{"formula": "Pt4ZnSi3", "sg": "Pm", "xc": "DFT-r2SCAN", "nearest-neighbour bond length d(Pt–Si) [angstrom]": 2.38, "nearest-neighbour bond length d(Pt–Zn) [angstrom]": 2.54}
{"formula": "MnIn2Se2S2", "sg": "R3m", "xc": "r²SCAN+rVV10", "nearest-neighbour bond length d(Mn–S) [angstrom]": 2.36, "nearest-neighbour bond length d(In–S) [angstrom]": 2.50, "nearest-neighbour bond length d(In–Se) [angstrom]": 2.57, "nearest-neighbour bond length d(Mn–Se) [angstrom]": 2.69}
{"formula": "Ti-Pd-Al compound Ti2PdAl3", "sg": "P6_3/mmc", "xc": "DFT-r2SCAN", "nearest-neighbour bond length d(Pd–Al) [angstrom]": 2.53, "Ti–Ti nearest-neighbor distance [angstrom]": 2.92}
{"formula": "K3Ba2US6 (potassium barium uranium sulfide)", "sg": "C2/m", "xc": "r²SCAN+rVV10", "nearest-neighbour bond length d(U–S) [angstrom]": 2.65, "nearest-neighbour bond length d(Ba–S) [angstrom]": 3.12, "nearest-neighbour bond length d(K–S) [angstrom]": 3.14}
{"formula": "RePO3Cl6", "sg": "P2_1/c", "xc": "r²SCAN+rVV10", "nearest-neighbour bond length d(P–O) [angstrom]": 1.48, "nearest-neighbour bond length d(Re–O) [angstrom]": 1.68, "nearest-neighbour bond length d(P–Cl) [angstrom]": 1.97, "nearest-neighbour bond length d(Re–Cl) [angstrom]": 2.29}
{"formula": "La8GeAs3Se4", "sg": "R-3m", "xc": "r²SCAN+rVV10", "nearest-neighbour bond length d(La–Ge) [angstrom]": 3.03, "nearest-neighbour bond length d(La–As) [angstrom]": 3.04, "nearest-neighbour bond length d(La–Se) [angstrom]": 3.10}
{"formula": "WCr22C6 (tungsten chromium carbide)", "sg": "Fm-3m", "xc": "DFT-r2SCAN", "nearest-neighbour bond length d(Cr–C) [angstrom]": 2.13, "Cr–Cr nearest-neighbor distance [angstrom]": 2.38, "nearest-neighbour bond length d(W–Cr) [angstrom]": 2.60}
{"formula": "La-Co-Zn compound LaCo2Zn9", "sg": "I4_1/amd", "xc": "DFT-r2SCAN", "nearest-neighbour bond length d(Co–Zn) [angstrom]": 2.49, "nearest-neighbour bond length d(La–Zn) [angstrom]": 3.27}
{"formula": "KPuO2", "sg": "P63/mmc", "xc": "DFT-r2SCAN", "nearest-neighbour bond length d(Pu–O) [angstrom]": 2.39, "nearest-neighbour bond length d(K–O) [angstrom]": 2.83}
{"formula": "MgZn6Ga6", "sg": "P6/mmm", "xc": "DFT-r2SCAN", "Zn–Zn nearest-neighbor distance [angstrom]": 2.58, "Ga–Ga nearest-neighbor distance [angstrom]": 2.64, "nearest-neighbour bond length d(Zn–Ga) [angstrom]": 2.74, "nearest-neighbour bond length d(Mg–Ga) [angstrom]": 2.98}
{"formula": "C10H8N2O", "sg": "P-1", "xc": "r²SCAN+rVV10", "nearest-neighbour bond length d(C–H) [angstrom]": 1.08, "nearest-neighbour bond length d(C–N) [angstrom]": 1.16, "nearest-neighbour bond length d(C–O) [angstrom]": 1.35, "C–C nearest-neighbor distance [angstrom]": 1.36}
{"formula": "Pd3PtSb2", "sg": "Cmc21", "xc": "DFT-r2SCAN", "nearest-neighbour bond length d(Pd–Sb) [angstrom]": 2.61, "nearest-neighbour bond length d(Pt–Sb) [angstrom]": 2.63}
{"formula": "La2CuTi3O10 (lanthanum copper titanium oxide)", "sg": "I-4m2", "xc": "DFT-r2SCAN", "nearest-neighbour bond length d(Ti–O) [angstrom]": 1.79, "nearest-neighbour bond length d(Cu–O) [angstrom]": 1.98, "nearest-neighbour bond length d(La–O) [angstrom]": 2.50}
{"formula": "Li4Ba3Sb4 (lithium barium antimonide)", "sg": "Immm", "xc": "r²SCAN+rVV10", "Sb–Sb nearest-neighbor distance [angstrom]": 2.83, "Li–Li nearest-neighbor distance [angstrom]": 2.95, "nearest-neighbour bond length d(Li–Sb) [angstrom]": 2.97, "nearest-neighbour bond length d(Ba–Sb) [angstrom]": 3.47, "nearest-neighbour bond length d(Li–Ba) [angstrom]": 3.49}
{"formula": "Ni-Pt-Al compound NiPt8Al2", "sg": "C2/m", "xc": "DFT-r2SCAN", "nearest-neighbour bond length d(Pt–Al) [angstrom]": 2.55, "nearest-neighbour bond length d(Ni–Pt) [angstrom]": 2.59}
{"formula": "Sc-Pd-Bi compound Sc12Pd6Bi", "sg": "Im-3", "xc": "DFT-r2SCAN", "nearest-neighbour bond length d(Sc–Pd) [angstrom]": 2.49, "nearest-neighbour bond length d(Sc–Bi) [angstrom]": 3.25}
{"formula": "TlScSe2 (thallium scandium selenide)", "sg": "P6_3/mmc", "xc": "r²SCAN+rVV10", "nearest-neighbour bond length d(Sc–Se) [angstrom]": 2.72, "nearest-neighbour bond length d(Tl–Se) [angstrom]": 3.25}
{"formula": "CsPbScI6 (cesium lead scandium iodide)", "sg": "P312", "xc": "r²SCAN+rVV10", "nearest-neighbour bond length d(Sc–I) [angstrom]": 2.90, "nearest-neighbour bond length d(Pb–I) [angstrom]": 3.20, "nearest-neighbour bond length d(Cs–I) [angstrom]": 3.75}
{"formula": "Ca2IrP2 (calcium iridium phosphide)", "sg": "C2/m", "xc": "DFT-r2SCAN", "P–P nearest-neighbor distance [angstrom]": 2.22, "nearest-neighbour bond length d(Ir–P) [angstrom]": 2.27, "nearest-neighbour bond length d(Ca–P) [angstrom]": 2.97}
{"formula": "Li2La2Si3 (lithium lanthanum silicide)", "sg": "Cmcm", "xc": "DFT-r2SCAN", "Si–Si nearest-neighbor distance [angstrom]": 2.38, "Li–Li nearest-neighbor distance [angstrom]": 2.63, "nearest-neighbour bond length d(Li–Si) [angstrom]": 2.66, "nearest-neighbour bond length d(La–Si) [angstrom]": 3.15, "nearest-neighbour bond length d(Li–La) [angstrom]": 3.15}
{"formula": "PbGd2F8 (lead gadolinium fluoride)", "sg": "C2/m", "xc": "DFT-r2SCAN", "nearest-neighbour bond length d(Gd–F) [angstrom]": 2.28, "nearest-neighbour bond length d(Pb–F) [angstrom]": 2.57}
{"formula": "La6GeP2S3", "sg": "C2/m", "xc": "r²SCAN+rVV10", "nearest-neighbour bond length d(La–P) [angstrom]": 2.96, "nearest-neighbour bond length d(La–Ge) [angstrom]": 3.00, "nearest-neighbour bond length d(La–S) [angstrom]": 3.00}
{"formula": "Sr2CoAuN (strontium cobalt gold nitride)", "sg": "P4/mmm", "xc": "DFT-r2SCAN", "nearest-neighbour bond length d(Co–N) [angstrom]": 1.79, "nearest-neighbour bond length d(Sr–N) [angstrom]": 2.70, "nearest-neighbour bond length d(Sr–Au) [angstrom]": 3.24}
{"formula": "K3Cu2Cl6 (potassium copper chloride)", "sg": "Immm", "xc": "r²SCAN+U+rVV10", "nearest-neighbour bond length d(Cu–Cl) [angstrom]": 2.37, "nearest-neighbour bond length d(K–Cl) [angstrom]": 3.09}
{"formula": "AgV2O6 (silver vanadium oxide)", "sg": "C2/c", "xc": "DFT-r2SCAN", "nearest-neighbour bond length d(V–O) [angstrom]": 1.63, "nearest-neighbour bond length d(Ag–O) [angstrom]": 2.09}
{"formula": "Nb-Ir-Au compound Nb2IrAu", "sg": "P4/mmm", "xc": "DFT-r2SCAN", "nearest-neighbour bond length d(Nb–Ir) [angstrom]": 2.78, "Au–Au nearest-neighbor distance [angstrom]": 2.84}
{"formula": "NaLi2ZnF6", "sg": "C2/c", "xc": "DFT-r2SCAN", "nearest-neighbour bond length d(Li–F) [angstrom]": 1.84, "nearest-neighbour bond length d(Zn–F) [angstrom]": 1.85, "nearest-neighbour bond length d(Na–F) [angstrom]": 2.24}
{"formula": "CuMgRhO4 (copper magnesium rhodium oxide)", "sg": "Imma", "xc": "DFT-r2SCAN", "nearest-neighbour bond length d(Mg–O) [angstrom]": 1.98, "nearest-neighbour bond length d(Cu–O) [angstrom]": 2.01, "nearest-neighbour bond length d(Rh–O) [angstrom]": 2.03}
{"formula": "Sb", "sg": "I4_1/amd", "xc": "r²SCAN+rVV10", "Sb–Sb nearest-neighbor distance [angstrom]": 3.11}
{"formula": "Ca-Pd-Zn compound CaPdZn3", "sg": "Cmcm", "xc": "DFT-r2SCAN", "nearest-neighbour bond length d(Pd–Zn) [angstrom]": 2.46, "nearest-neighbour bond length d(Ca–Zn) [angstrom]": 3.08}
{"formula": "Hf-Cu-Al compound Hf2CuAl", "sg": "P4/mmm", "xc": "DFT-r2SCAN", "nearest-neighbour bond length d(Hf–Cu) [angstrom]": 2.80, "nearest-neighbour bond length d(Hf–Al) [angstrom]": 2.94}
{"formula": "W-Cr-Fe compound W2CrFe3", "sg": "R-3m", "xc": "DFT-r2SCAN", "Fe–Fe nearest-neighbor distance [angstrom]": 2.37, "nearest-neighbour bond length d(Cr–Fe) [angstrom]": 2.38, "nearest-neighbour bond length d(W–Fe) [angstrom]": 2.77}